Relaxed structures from a DFT study of an ordered monolayer of the thiol C6HF5S (R-SH → RS* + ½ H2, R = pentafluorophenyl) on bare Ir(111)

They can include metastable forms, forms that only their symmetry keeps from distorting, and reference structures, such as a clean host or a free molecule. Many lattices were held, and may come from another functional. Learned potentials proposed many of the starting structures, and made any amorphous part.

A slab (12 C, 10 F, 32 Ir and 2 S atoms), relaxed in rev-vdW-DF2 with the first 16 atoms held:
56
Lattice="-10.8437 0 0 0 -4.6954 0 0 0 30" pbc="T T F"
Ir -8.133 -3.13 1
Ir -5.422 -3.13 1
Ir -2.711 -3.13 1
Ir 0 -3.13 1
Ir -9.488 -0.783 1
Ir -6.777 -0.783 1
Ir -4.066 -0.783 1
Ir -1.355 -0.783 1
Ir -9.488 -3.913 3.213
Ir -6.777 -3.913 3.213
Ir -4.066 -3.913 3.213
Ir -1.355 -3.913 3.213
Ir -8.133 -1.565 3.213
Ir -5.422 -1.565 3.213
Ir -2.711 -1.565 3.213
Ir 0 -1.565 3.213
Ir -8.134 -4.692 5.416
Ir -5.428 -4.693 5.419
Ir -0.012 -4.687 5.447
Ir -4.079 -2.359 5.433
Ir -9.501 -2.345 5.42
Ir -6.779 -2.334 5.443
Ir -1.361 -2.347 5.407
Ir -2.704 -0.014 5.433
Ir -2.749 -3.168 7.598
Ir -8.171 -3.098 7.601
Ir -9.472 -0.774 7.599
Ir -4.05 -0.806 7.601
Ir -10.832 -3.143 7.674
Ir -5.403 -3.126 7.679
Ir -6.769 -0.782 7.685
Ir -1.364 -0.784 7.699
S -6.5 -4.022 9.528
S -1.056 -2.244 9.533
F -9.391 -3.694 10.675
F -3.983 -2.571 10.673
C -5.489 -4.409 10.977
C -0.049 -1.853 10.979
C -4.46 -3.581 11.437
C -9.868 -2.686 11.441
F -6.991 -1.486 11.477
F -1.551 -0.082 11.482
C -0.535 -0.893 11.87
C -5.974 -0.677 11.865
C -3.924 -3.721 12.714
C -9.338 -2.555 12.721
F -8.369 -3.396 13.143
F -2.949 -2.885 13.134
C -5.461 -0.83 13.147
C -0.027 -0.747 13.155
C -9.834 -1.579 13.583
C -4.42 -0.004 13.574
F -0.526 -4.509 13.993
F -5.962 -1.766 13.982
F -9.33 -1.449 14.819
F -3.91 -0.142 14.807

A slab (12 C, 10 F, 32 Ir and 2 S atoms), relaxed in rev-vdW-DF2 with the first 16 atoms held:
56
Lattice="-2.7109 9.3909 0 -5.4218 0 0 0 0 30" pbc="T T F"
Ir -5.422 1.565 1
Ir -2.711 1.565 1
Ir -4.066 3.913 1
Ir -1.356 3.913 1
Ir -5.422 6.261 1
Ir -2.711 6.261 1
Ir -6.777 8.608 1
Ir -4.066 8.608 1
Ir -4.066 0.782 3.213
Ir -1.355 0.782 3.213
Ir -5.422 3.13 3.213
Ir -2.711 3.13 3.213
Ir -6.777 5.478 3.213
Ir -4.066 5.478 3.213
Ir -5.422 7.826 3.213
Ir -2.711 7.826 3.213
Ir -4.071 2.347 5.417
Ir -1.358 2.344 5.419
Ir -5.424 4.678 5.448
Ir -2.708 4.7 5.442
Ir -6.772 7.038 5.407
Ir -4.061 7.038 5.416
Ir -8.126 9.388 5.416
Ir -2.716 0.003 5.453
Ir -5.426 1.534 7.606
Ir -5.377 6.24 7.598
Ir -4.076 8.62 7.598
Ir -2.723 1.502 7.669
Ir -4.087 3.924 7.677
Ir -1.308 3.933 7.665
Ir -2.716 6.28 7.686
Ir -6.769 8.607 7.702
S -2.729 3.129 9.385
S -7.085 7.219 9.548
F -5.26 2.178 10.834
F -4.385 6.355 10.801
C -2.56 7.888 10.963
C -3.261 3.471 11.068
F -6.137 9.353 11.344
F -6.749 4.816 11.438
C -3.706 7.296 11.498
C -4.44 2.941 11.597
C -7.294 8.792 11.782
C -2.479 4.273 11.901
C -4.161 7.606 12.776
C -4.818 3.195 12.909
C -7.707 9.083 13.076
C -2.849 4.549 13.212
F -5.281 7.021 13.259
F -5.965 2.674 13.398
C -3.451 8.501 13.574
C -4.026 4.003 13.723
F -4.253 0.498 13.865
F -2.07 5.323 13.994
F -3.875 8.783 14.817
F -4.394 4.255 14.988

A slab (12 C, 10 F, 32 Ir and 2 S atoms), relaxed in rev-vdW-DF2 with the first 16 atoms held:
56
Lattice="-6.7773 -2.3477 0 1.3555 -7.0432 0 0 0 30" pbc="T T F"
Ir -5.422 -7.826 1
Ir -2.711 -7.826 1
Ir -4.066 -5.478 1
Ir -1.355 -5.478 1
Ir -5.422 -3.13 1
Ir -2.711 -3.13 1
Ir 0 -3.13 1
Ir -1.355 -0.783 1
Ir -4.066 -8.608 3.213
Ir -5.422 -6.261 3.213
Ir -2.711 -6.261 3.213
Ir 0 -6.261 3.213
Ir -4.066 -3.913 3.213
Ir -1.355 -3.913 3.213
Ir -2.711 -1.565 3.213
Ir 0 -1.565 3.213
Ir -1.358 -7.044 5.414
Ir 1.352 -7.041 5.409
Ir -5.424 -4.697 5.415
Ir -2.713 -4.693 5.409
Ir -0.006 -4.691 5.414
Ir -4.072 -2.343 5.414
Ir -4.084 -7.034 5.462
Ir -1.374 -2.339 5.463
Ir -2.702 -7.824 7.607
Ir -1.342 -5.484 7.581
Ir -5.408 -3.136 7.581
Ir 0.007 -3.13 7.608
Ir -5.419 -7.804 7.703
Ir -4.064 -5.481 7.704
Ir -2.708 -3.108 7.706
Ir -1.352 -0.786 7.706
S 1.005 -6.818 9.578
S -3.07 -4.472 9.584
F -0.151 -4.081 10.72
F -4.226 -1.742 10.732
C -0.129 -6.46 10.929
C -4.203 -4.121 10.939
F -4.169 -6.462 11.327
F -1.448 -1.757 11.316
C -0.507 -5.2 11.393
C -4.577 -2.861 11.405
C -0.468 -7.565 11.719
C -4.537 -5.226 11.732
C -1.234 -5.054 12.573
C -5.291 -2.713 12.593
C -1.165 -7.438 12.913
C -5.226 -5.097 12.933
F -4.303 -8.537 13.034
F -1.615 -3.835 13.005
C -1.566 -6.172 13.334
C -5.619 -3.83 13.357
F -5.527 -6.176 13.681
F -2.821 -1.477 13.659
F -2.272 -6.027 14.469
F -6.312 -3.682 14.499

A slab (12 C, 10 F, 40 Ir and 2 S atoms), relaxed in rev-vdW-DF2 with the first 20 atoms held:
64
Lattice="1.3555 11.7386 0 -5.4218 0 0 0 0 30" pbc="T T F"
Ir -2.711 1.565 1
Ir 0 1.565 1
Ir -4.066 3.913 1
Ir -1.355 3.913 1
Ir -2.711 6.261 1
Ir 0 6.261 1
Ir -4.066 8.608 1
Ir -1.355 8.608 1
Ir -2.711 10.956 1
Ir 0 10.956 1
Ir -4.066 0.782 3.213
Ir -1.355 0.782 3.213
Ir -2.711 3.13 3.213
Ir 0 3.13 3.213
Ir -4.066 5.478 3.213
Ir -1.355 5.478 3.213
Ir -2.711 7.826 3.213
Ir 0 7.826 3.213
Ir -4.066 10.173 3.213
Ir -1.355 10.173 3.213
Ir -4.065 2.343 5.416
Ir -1.35 2.337 5.432
Ir -2.713 4.709 5.433
Ir 0.004 4.695 5.404
Ir -4.066 7.047 5.421
Ir -1.362 7.044 5.419
Ir 0.01 9.377 5.446
Ir -4.059 11.735 5.422
Ir -1.352 11.735 5.424
Ir -2.716 9.399 5.458
Ir -2.677 1.595 7.605
Ir -4.068 3.92 7.597
Ir -1.351 3.918 7.607
Ir -0.039 6.231 7.599
Ir -1.33 8.629 7.615
Ir -0.017 10.931 7.612
Ir -0.007 1.598 7.686
Ir -2.713 6.232 7.695
Ir -4.069 8.604 7.72
Ir -2.697 10.964 7.704
S -4.755 0.449 9.601
S -3.628 7.221 9.605
C -3.475 1.362 10.496
F -4.809 3.352 10.538
F -1.037 5.859 10.629
F -0.779 11.145 10.734
C -2.416 7.811 10.797
C -3.705 2.676 10.935
C -2.375 0.698 11.057
C -1.326 7.04 11.22
F -3.82 9.68 11.246
C -2.718 8.953 11.547
C -2.841 3.326 11.809
C -1.521 1.316 11.964
F -3.085 4.595 12.189
C -1.739 2.645 12.324
C -0.527 7.437 12.289
F -0.487 0.642 12.512
C -1.933 9.367 12.615
F 0.529 6.689 12.671
C -0.82 8.613 12.979
F -0.903 3.259 13.179
F -2.223 10.507 13.277
F -0.027 9.015 13.988

A slab (12 C, 10 F, 40 Ir and 2 S atoms), relaxed in rev-vdW-DF2 with the first 20 atoms held:
64
Lattice="1.3555 11.7386 0 -5.4218 0 0 0 0 30" pbc="T T F"
Ir -2.711 1.565 1
Ir 0 1.565 1
Ir -4.066 3.913 1
Ir -1.355 3.913 1
Ir -2.711 6.261 1
Ir 0 6.261 1
Ir -4.066 8.608 1
Ir -1.355 8.608 1
Ir -2.711 10.956 1
Ir 0 10.956 1
Ir -4.066 0.782 3.213
Ir -1.355 0.782 3.213
Ir -2.711 3.13 3.213
Ir 0 3.13 3.213
Ir -4.066 5.478 3.213
Ir -1.355 5.478 3.213
Ir -2.711 7.826 3.213
Ir 0 7.826 3.213
Ir -4.066 10.173 3.213
Ir -1.355 10.173 3.213
Ir -4.061 2.337 5.432
Ir -1.354 2.342 5.417
Ir -2.708 4.695 5.403
Ir -0.001 4.709 5.433
Ir -4.073 7.044 5.419
Ir -1.355 7.048 5.421
Ir -2.702 9.377 5.446
Ir -4.063 11.734 5.424
Ir -1.348 11.735 5.423
Ir -0.006 9.399 5.457
Ir 0.034 1.595 7.604
Ir -4.063 3.918 7.608
Ir -1.358 3.919 7.596
Ir -2.75 6.231 7.598
Ir -4.041 8.628 7.615
Ir -2.729 10.931 7.613
Ir -2.717 1.596 7.685
Ir -0.003 6.231 7.692
Ir -1.357 8.604 7.72
Ir 0.013 10.965 7.704
S -2.045 0.447 9.604
S -0.917 7.219 9.604
C -0.76 1.355 10.497
F -2.068 3.363 10.524
F -3.728 5.869 10.606
F -3.501 11.129 10.741
C 0.297 7.809 10.794
C -0.975 2.674 10.93
C -5.089 0.684 11.062
C -4.026 7.043 11.207
F -1.118 9.665 11.259
C -0.007 8.946 11.548
C -0.103 3.321 11.798
C -4.228 1.297 11.966
F -0.331 4.595 12.169
C -4.43 2.631 12.318
C -3.225 7.442 12.273
F -3.204 0.612 12.518
F -2.163 6.698 12.649
C 0.788 9.368 12.606
C -3.517 8.617 12.964
F -3.586 3.24 13.168
F 0.508 10.515 13.26
F -2.72 9.024 13.967

A slab (12 C, 10 F, 40 Ir and 2 S atoms), relaxed in rev-vdW-DF2 with the first 20 atoms held:
64
Lattice="-8.1328 -4.6954 0 1.3555 -7.0432 0 0 0 30" pbc="T T F"
Ir -6.777 -10.174 1
Ir -5.422 -7.826 1
Ir -2.711 -7.826 1
Ir -6.777 -5.478 1
Ir -4.066 -5.478 1
Ir -1.355 -5.478 1
Ir -5.422 -3.13 1
Ir -2.711 -3.13 1
Ir 0 -3.13 1
Ir -1.355 -0.783 1
Ir -6.777 -8.608 3.213
Ir -4.066 -8.608 3.213
Ir -5.422 -6.261 3.213
Ir -2.711 -6.261 3.213
Ir 0 -6.261 3.213
Ir -6.777 -3.913 3.213
Ir -4.066 -3.913 3.213
Ir -1.355 -3.913 3.213
Ir -2.711 -1.565 3.213
Ir 0 -1.565 3.213
Ir -5.422 -9.392 5.418
Ir -6.773 -7.032 5.437
Ir -4.053 -7.047 5.437
Ir -1.356 -7.044 5.417
Ir -8.13 -4.695 5.411
Ir -5.422 -4.697 5.418
Ir -2.706 -4.684 5.437
Ir 0.013 -4.7 5.438
Ir -4.063 -2.347 5.412
Ir -1.356 -2.35 5.417
Ir -5.433 -7.804 7.611
Ir -4.052 -5.502 7.612
Ir -1.366 -5.457 7.611
Ir 0.014 -3.153 7.612
Ir -5.422 -3.132 7.584
Ir -1.356 -0.784 7.583
Ir -6.798 -10.175 7.712
Ir -2.732 -7.826 7.712
Ir -6.787 -5.5 7.712
Ir -2.72 -3.152 7.714
S -7.28 -4.206 9.61
S -3.211 -1.856 9.609
C -4.448 -2.57 10.706
C -0.383 -0.226 10.707
F -4.31 -7.562 10.791
F -7.343 -6.998 10.792
F -0.24 -5.217 10.797
F -3.268 -4.641 10.797
C -4.112 -8.817 11.248
C -0.2 -1.507 11.249
C -0.045 -6.473 11.252
C -4.262 -3.848 11.25
C -4.941 -9.286 12.264
C -0.875 -6.943 12.268
C -5.082 -4.335 12.266
C -1.019 -1.993 12.265
F -5.925 -8.518 12.766
F -1.857 -6.174 12.771
F -4.901 -5.569 12.771
C -6.103 -3.529 12.771
F -0.84 -3.229 12.767
C -2.039 -1.186 12.772
F -6.908 -3.996 13.742
F -2.845 -1.654 13.743

A slab (12 C, 10 F, 40 Ir and 2 S atoms), relaxed in rev-vdW-DF2 with the first 20 atoms held:
64
Lattice="1.3555 11.7386 0 -5.4218 0 0 0 0 30" pbc="T T F"
Ir -2.711 1.565 1
Ir 0 1.565 1
Ir -4.066 3.913 1
Ir -1.355 3.913 1
Ir -2.711 6.261 1
Ir 0 6.261 1
Ir -4.066 8.608 1
Ir -1.355 8.608 1
Ir -2.711 10.956 1
Ir 0 10.956 1
Ir -4.066 0.782 3.213
Ir -1.355 0.782 3.213
Ir -2.711 3.13 3.213
Ir 0 3.13 3.213
Ir -4.066 5.478 3.213
Ir -1.355 5.478 3.213
Ir -2.711 7.826 3.213
Ir 0 7.826 3.213
Ir -4.066 10.173 3.213
Ir -1.355 10.173 3.213
Ir -4.059 2.329 5.446
Ir -1.354 2.328 5.438
Ir -2.714 4.688 5.42
Ir -0.005 4.692 5.424
Ir -2.716 9.385 5.431
Ir -0.003 9.385 5.426
Ir -1.357 11.732 5.431
Ir 1.353 11.732 5.409
Ir -1.357 7.027 5.456
Ir -4.066 7.051 5.46
Ir -4.084 3.855 7.601
Ir -1.352 3.915 7.595
Ir -1.342 8.579 7.614
Ir -0.053 10.945 7.609
Ir -2.686 10.956 7.627
Ir 0.011 1.548 7.676
Ir -2.69 6.273 7.693
Ir -0.017 6.279 7.702
Ir -4.065 8.651 7.72
Ir -2.712 1.599 7.758
S -4.059 5.604 9.48
C -0.632 1.012 9.59
S -3.575 10.098 9.584
C 0.419 11.259 9.695
C -1.907 1.823 9.769
F -1.545 3.204 9.968
F -5.174 1.361 10.66
C -0.502 10.921 10.73
F -2.183 7.648 10.818
C -2.643 1.439 10.953
C -4.249 6.484 11.033
F -0.555 9.65 11.165
C -2.664 0.118 11.375
F -0.837 5.27 11.434
C -3.29 7.364 11.538
F -3.218 2.377 11.701
C 0.095 6.149 11.86
F -2.083 11.485 12.412
C -3.425 7.941 12.798
C -0.044 6.695 13.13
F -2.491 8.792 13.266
C -4.52 7.608 13.597
F -1.087 6.347 13.911
F 0.772 8.149 14.818

A slab (6 C, 5 F, 24 Ir and 1 S atoms), relaxed in rev-vdW-DF2 with the first 12 atoms held:
36
Lattice="-1.3555 7.0432 0 -5.4218 0 0 0 0 30" pbc="T T F"
Ir -5.422 1.565 1
Ir -2.711 1.565 1
Ir -4.066 3.913 1
Ir -1.355 3.913 1
Ir -5.422 6.261 1
Ir -2.711 6.261 1
Ir -4.066 0.782 3.213
Ir -1.355 0.782 3.213
Ir -5.422 3.13 3.213
Ir -2.711 3.13 3.213
Ir -4.066 5.478 3.213
Ir -1.355 5.478 3.213
Ir -4.071 2.348 5.409
Ir -1.357 2.362 5.44
Ir -5.426 4.697 5.422
Ir -2.711 4.699 5.42
Ir -4.075 7.032 5.44
Ir -1.358 7.04 5.422
Ir -5.419 1.572 7.605
Ir -2.716 1.567 7.612
Ir -4.033 3.878 7.601
Ir -2.742 6.285 7.604
Ir -1.358 3.894 7.701
Ir -5.417 6.276 7.695
S -6.008 5.041 9.608
F -4.795 0.905 10.556
C -1.892 5.853 10.554
F -3.074 3.794 10.813
C -0.413 0.144 10.974
C -2.933 5.101 11.121
C -1.327 0.735 11.84
C -3.839 5.666 12.013
F -1.187 2.023 12.204
C -3.726 7.013 12.359
F -4.828 4.922 12.554
F -3.257 0.521 13.207

A slab (6 C, 5 F, 24 Ir and 1 S atoms), relaxed in rev-vdW-DF2 with the first 12 atoms held:
36
Lattice="-8.1328 0 0 0 -4.6954 0 0 0 30" pbc="T T F"
Ir -5.422 -3.13 1
Ir -2.711 -3.13 1
Ir 0 -3.13 1
Ir -6.777 -0.783 1
Ir -4.066 -0.783 1
Ir -1.355 -0.783 1
Ir -6.777 -3.913 3.213
Ir -4.066 -3.913 3.213
Ir -1.355 -3.913 3.213
Ir -5.422 -1.565 3.213
Ir -2.711 -1.565 3.213
Ir 0 -1.565 3.213
Ir -4.067 -2.361 5.412
Ir -6.772 -2.348 5.422
Ir -1.361 -2.348 5.422
Ir -5.435 -0.011 5.446
Ir -2.698 -0.012 5.445
Ir 0 -0.003 5.411
Ir -5.401 -3.132 7.616
Ir -2.733 -3.132 7.615
Ir -0.001 -3.127 7.585
Ir -4.067 -0.792 7.616
Ir -6.756 -0.784 7.705
Ir -1.378 -0.783 7.707
S 0 -0.605 9.599
C -8.13 -2.035 10.691
F -2.384 -2.063 10.799
F -5.743 -2.033 10.796
C -6.927 -2.521 11.224
C -1.193 -2.535 11.226
C -6.91 -3.508 12.206
C -1.196 -3.52 12.21
C -8.116 -4.007 12.7
F -5.743 -3.987 12.677
F -2.355 -4.015 12.681
F -8.109 -0.279 13.637

A slab (6 C, 5 F, 24 Ir and 1 S atoms), relaxed in rev-vdW-DF2 with the first 12 atoms held:
36
Lattice="-1.3555 7.0432 0 -5.4218 0 0 0 0 30" pbc="T T F"
Ir -5.422 1.565 1
Ir -2.711 1.565 1
Ir -4.066 3.913 1
Ir -1.355 3.913 1
Ir -5.422 6.261 1
Ir -2.711 6.261 1
Ir -4.066 0.782 3.213
Ir -1.355 0.782 3.213
Ir -5.422 3.13 3.213
Ir -2.711 3.13 3.213
Ir -4.066 5.478 3.213
Ir -1.355 5.478 3.213
Ir -4.069 2.342 5.409
Ir -1.355 2.342 5.41
Ir -5.42 4.704 5.421
Ir -2.709 4.709 5.425
Ir -4.068 7.032 5.426
Ir -1.357 7.02 5.464
Ir -5.424 1.581 7.605
Ir -2.709 1.61 7.604
Ir -4.062 3.865 7.589
Ir -1.356 3.891 7.597
Ir -5.443 6.249 7.703
Ir -2.714 6.263 7.715
S -4.115 6.495 9.629
F -5.961 3.939 10.296
C -3.88 5.072 10.714
C -4.739 3.981 10.887
F -1.881 6.145 11.442
C -2.746 5.11 11.537
C -4.434 2.925 11.741
F -5.284 1.885 11.861
C -2.452 4.094 12.439
C -3.281 2.977 12.521
F -1.346 4.168 13.208
F -2.991 1.976 13.369

A slab (6 C, 5 F, 24 Ir and 1 S atoms), relaxed in rev-vdW-DF2 with the first 12 atoms held:
36
Lattice="-1.3555 7.0432 0 -5.4218 0 0 0 0 30" pbc="T T F"
Ir -5.422 1.565 1
Ir -2.711 1.565 1
Ir -4.066 3.913 1
Ir -1.355 3.913 1
Ir -5.422 6.261 1
Ir -2.711 6.261 1
Ir -4.066 0.782 3.213
Ir -1.355 0.782 3.213
Ir -5.422 3.13 3.213
Ir -2.711 3.13 3.213
Ir -4.066 5.478 3.213
Ir -1.355 5.478 3.213
Ir -4.061 2.343 5.427
Ir -1.345 2.348 5.427
Ir -5.42 4.697 5.424
Ir -2.711 4.692 5.437
Ir -4.068 7.034 5.433
Ir -1.375 7.033 5.464
Ir -2.718 1.581 7.591
Ir -4 3.862 7.639
Ir -5.447 6.299 7.64
Ir -5.44 1.559 7.717
Ir -1.298 3.922 7.664
Ir -2.729 6.244 7.695
C -5.923 3.643 9.576
S -4.235 5.996 9.583
C -0.492 2.123 9.708
C -4.506 4.2 9.774
F -1.843 1.71 10.04
F -1.307 4.212 10.599
C -5.072 1.573 10.754
C -3.94 3.676 10.977
F -5.283 0.318 11.166
C -4.141 2.355 11.402
F -3.308 4.485 11.834
F -3.461 1.882 12.461
